## hexagonal Ru (P63/mmc, hexagonal), freestanding 1.17-nm-thick (10-10)-oriented thin film, 10-layer slab, Ru-terminated on both sides with an as-cut outer interlayer spacing of 0.78 Å, ordered O adlayer on the top surface at 8.7 atoms/nm², transport along [1-210] at 300 K
r2SCAN results
remark: not checked against measurements; magnetic here, unlike the bulk, perhaps spuriously; functionals differ widely on its moments
width-normalised ballistic conductance for a chemical potential shift of -0.2 eV: 18.1 G₀/nm
width-normalised ballistic conductance for a chemical potential shift of -0.1 eV: 18.0 G₀/nm
width-normalised ballistic conductance for a chemical potential shift of +0.1 eV: 19.2 G₀/nm
width-normalised ballistic conductance for a chemical potential shift of +0.2 eV: 20.1 G₀/nm

## H-covered Si(001)-2×1, reaction Si3H8(g) + H* → Si2H5* + SiH4(g) (exchange with a surface group; the molecule's Si atom gives one of its own H atoms to the leaving group, and takes the surface's) at a surface Si atom, 2.36 nm² cell
rev-vdW-DF2//r2SCAN+rVV10 results
remark: not checked against measurements
adsorption energy before reaction (negative if bound): -0.45 eV
reaction energy with both reactants and products at infinite separation: -0.40 eV
energy change from separated reactants to products still adsorbed on the surface: -0.56 eV
desorption energy E_des (gaseous product): 0.16 eV

## Si4O5N2 on Si(001), Si dangling bond (backed by three Si, a centre of the Pb family) with added S near the interface, 0.9 Å into the Si from interface 1
r2SCAN results
remark: one site in one model; the site was built around H, so may be tight; a lower structure may be missing; the passivant also bonds to other atoms; includes a wider rearrangement of the stack; not checked against measurements
dissociation energy to release a free S atom with the Fermi level at the VBM of Si (positive if bound): 3.86 eV
binding energy referenced to a single S atom in vacuum (Fermi level midway between the Si VBM and CBM, positive for exothermic binding): 3.48 eV

## gas-phase ion-pair formation e⁻ + WCp(CO)(NO) → WCp(NO)⁻ + CO⁺ + e⁻
ωB97M-V//ωB97X-D3(BJ) results
remark: not checked against measurements; a ground state's spin is unsure
thermochemical reaction threshold ΔE(0 K): 15.08 eV

## gas-phase dissociation NEt⁺ (rearranged) → C2H5⁺ + N, parent molecule: ethylnitrene
ωB97M-V//ωB97X-D3(BJ) results
remark: not checked against measurements
fragmentation energy at 0 K: 4.31 eV

## Si-terminated (112) slab of tetragonal MoSi2 with B substituted at one Si site 2.5 Å below the surface
BEEF-vdW on rescaled rev-vdW-DF2 geometries results
remark: the same calculation in rev-vdW-DF2 missed its lab check on pure metals
substitutional impurity formation energy (μ_B set by gaseous BH3 minus 3/2 H2, μ_Si by bulk solid Si): 0.22 eV
energy change on moving the impurity to this site from an equivalent site 4.4 Å below the surface: -0.71 eV

## Si3N4 on polar Al0.25Ga0.75N surfaces, N atom (bonded to 2 Al at 1.90 to 1.91 Å and 2 Ga at 1.95 to 1.97 Å; 6.0 Å into the Al0.25Ga0.75N from the interface at the N face (000-1) of Al0.25Ga0.75N) in a stack
HSE06 results
remark: one small model of the interface
nitrogen partial atomic charge (IAO scheme, ground state): -0.96 e

## electron-induced heterolytic cleavage of gas-phase Bi(NH2) into the Bi cation and the NH2 anion
B2GP-PLYP-D3(BJ)//ωB97X-D3(BJ) results
remark: not checked against measurements; an atom's spin-orbit lowering may be too small
thermochemical reaction threshold ΔE(0 K): 8.61 eV

## gaseous RhCp⁻, quartet, anion of: (cyclopentadienyl)rhodium
B2GP-PLYP-D3(BJ)//ωB97X-D3(BJ) results
remark: the doublet is spin-contaminated, so the true gap may differ much
Eel(doublet) − Eel(quartet): 0.36 eV

## Rb5Cd2Tl11 (Amm2), r2SCAN structure, axes a < c < b
HSE06 + Boltzmann transport with a constant relaxation time results
remark: the same calculation in r2SCAN missed its lab check on Hall coefficients for a constant mean free path; it may really have a gap in this method; may not be converged; so anisotropic that a polycrystal's value can lie far from the mean; numerically unsure, as it hardly conducts in one direction
ordinary RH at 295 K (H ∥ a, low-field limit, negative if electron-like): 80.9 ×10⁻¹⁰ m³/C
ordinary RH (B ∥ b, B → 0, 295 K): 37.4 ×10⁻¹⁰ m³/C
ordinary Hall coefficient R0 in the low-field limit (T = 295 K, H ∥ c, negative for electrons): 45.1 ×10⁻¹⁰ m³/C
directional mean of the ordinary Hall coefficient for ωcτ ≪ 1 at 295 K (RH < 0 for electrons): 54.5 ×10⁻¹⁰ m³/C

## titanium-containing Σ = 3 (110) twist boundary in body-centred cubic Mo, substituted for Mo, areal solute concentration 1.19 atoms/nm²
PBEsol + Landauer transport results
remark: the same calculation in r2SCAN missed its lab check on pure metals' clean boundaries; the solute hardly binds there; the solute's site lies off the boundary plane; may not be converged
ΔRA relative to the clean boundary: 0.040 fΩ m²
resistance-area product: 0.781 fΩ m²
average reflection probability R: 48.3 %
Landauer G/A: 0.6187 ×10¹⁵ S/m²

## a-InZnO (In:Zn = 1:2), In atom (neighbours O at 2.09, 2.15, 2.20, 2.25, 2.33 and 2.35 Å; nearest metal Zn at 3.20 Å; 3.96 Å from the defect) at interstitial H (charge 0; as H on metal; nearest metals Zn at 1.8 Å, Zn at 2.0 Å, In at 2.2 Å, Zn at 3.1 Å and Zn at 3.1 Å)
r2SCAN results
remark: a learned potential made the glass; the structure isn't a minimum in HSE06; this method's Ga and In couplings were 30 to 70% too small in two measured radicals; the isotropic part lacks core polarization; this form is never the stable one in HSE06
A_iso(¹¹⁵In): -40.7 MHz
principal ¹¹⁵In hyperfine coupling constant of least magnitude: -40.5 MHz
principal value of A(¹¹⁵In) with the second-largest magnitude: -40.6 MHz
¹¹⁵In A-tensor principal value (largest by absolute value): -41.1 MHz